Simulation summary

a-InGaZnO4 model prepared by cooling at 3 K/ps, O atom (bonded to 2 In and 2 Ga at 2.01 to 2.34 Å), quenched sample no. 8, free of defects | HSE06 on r²SCAN geometries (remark: such values missed their lab check; a learned potential made the glass) | NQCC C_Q for ¹⁷O: -1.87 MHz
amorphous InGaZnO_x (In/Ga/Zn molar ratio 1/1/2), O atom (bonded to 1 In, 1 Ga and 2 Zn; 2.84 Å from the defect) at interstitial H (charge -1; as H on metal; nearest metals Zn at 1.7 Å, In at 1.9 Å, Zn at 2.3 Å, Zn at 2.9 Å and Ga at 3.1 Å) | r2SCAN (remark: such values missed their lab check; a learned potential made the glass; usually not the lowest form at this charge; includes a lasting rearrangement of the glass) | NQCC C_Q for ¹⁷O: 2.74 MHz | EFG asymmetry parameter η: 0.10
amorphous InGaZnO_x (In/Ga/Zn molar ratio 1/2/1), O atom (bonded to 2 In, 1 Ga and 1 Zn at 1.86 to 2.26 Å), quenched sample no. 2, free of defects | LAK on r²SCAN geometries (remark: such values missed their lab check; a learned potential made the glass) | NQCC C_Q for ¹⁷O: 2.91 MHz
non-crystalline In2O3, O atom (bonded to 3 In; 3.25 Å from the defect) at an O vacancy (charge 0; the missing O was bonded to 4 In; nearest metals In at 1.8 Å, In at 2.0 Å, In at 2.6 Å, In at 3.0 Å and In at 3.7 Å) | HSE06 on r²SCAN geometries (remark: such values missed their lab check; a learned potential made the glass; it may ionize in a larger cell) | NQCC C_Q for ¹⁷O: 5.98 MHz